First-principles data

monoclinic Bi2MgMnO6 [C2/c] by HSE06, on the structure from r²SCAN+U → high-frequency dielectric constant ε_∞ 6.14
orthorhombic Be2Ni [Fddd] by PBEsol → minimum eigenvalue of the electron-phonon resistivity tensor ρ_e-ph at 300 K 8.47 uOhm cm, electrical resistivity anisotropy ratio (max/min) 2.39, resistivity due to phonon scattering at 77 K, calculated with Ziman's formula 0.92 uOhm cm, temperature coefficient of the phonon-limited resistivity at 300 K 0.456 % per K, Drude relaxation time at 300 K 18.3 fs, plasma frequency (PBEsol) 5.03 eV
hexagonal AsCa3P2 [P-62m], (11-22)-oriented surface by r²SCAN+rVV10 → specific surface energy 1.00 J m⁻²
perovskite lanthanum lutetium oxide by r²SCAN → formation enthalpy -3.78 eV/atom